formula, space group, theory, result
MgTi4S8, R-3m, DFT (r2SCAN), net moment 0.1 μB per atom
Tl4UO2(CO3)3, C2/c, DFT (r2SCAN), computed least direct gap with spin-orbit coupling 1.93 eV